DFT results

| Compound | Case | Method | Remark | Result |
|---|---|---|---|---|
| CH$_{2}$C* → CH$_{2}$* + C* on Si-terminated PtSi(011) (b < a < c setting) | - | rev-vdW-DF2 | this method missed its lab check; the surface itself rearranges | activation energy (E$_{a}$) relative to the adsorbed reactant state 2.43 eV |
| a-In–Ga–Zn–O with cation ratio In:Ga:Zn = 3:1:2 | O atom (bonded to 1 In, 1 Ga and 2 Zn; 2.99 Å from the defect) at interstitial H (charge +1; as a hydroxyl; nearest metals Zn at 2.3 Å, Ga at 2.4 Å, Zn at 2.7 Å, In at 2.8 Å and Ga at 2.9 Å) | LAK on r²SCAN geometries | such values missed their lab check; a learned potential made the glass | ¹⁷O NMR quadrupolar coupling parameter C_Q -1.98 MHz |